Calculated properties

According to r2SCAN, Na2ReN3 in #36 has a calculated density of 4.76 g/cm³ and an E_coh per atom of 4.42 eV atom⁻¹.
At the r2SCAN level, LaAl3(BO3)4 in R32 shows a calculated density of 4.06 g/cm³, a formation energy ΔE_cp relative to the most competing phases of -3 meV per atom and an E_coh per atom of 6.74 eV atom⁻¹.
At the r2SCAN level, K2CdSn in #63 shows a calculated density of 3.39 g/cm³, a formation energy ΔE_cp relative to the most competing phases of -52 meV per atom and an E_coh per atom of 1.80 eV atom⁻¹.
At the r2SCAN+rVV10 level, CaUO3 in #62 shows a calculated density of 7.34 g/cm³ and an E_coh per atom of 6.79 eV atom⁻¹. Measurements on CaUO3 (perovskite type) find a density of 7.57 g/cm³ (X-ray cell volume).
According to r2SCAN, NaMnF4 in #13 has a calculated density of 3.35 g/cm³ and an E_coh per atom of 4.24 eV atom⁻¹.
At the PBE level, V6AlP in #200 shows a calculated density of 5.76 g/cm³, a formation energy ΔE_cp relative to the most competing phases of 27 meV per atom, an E_coh per atom of 5.28 eV atom⁻¹ and a N(E_F) of 1.68 per eV per atom.
According to r2SCAN+rVV10, Ba3Sr2Cl9 in #11 (spin-restricted) has a calculated density of 3.72 g/cm³, an E_coh per atom of 4.44 eV atom⁻¹ and a N(E_F) of 0.13 per eV per atom.
At the r2SCAN+rVV10 level, YbMg2Bi2 in #164 shows a calculated density of 7.27 g/cm³, a formation energy ΔE_cp relative to the most competing phases of -82 meV per atom and an E_coh per atom of 2.84 eV atom⁻¹.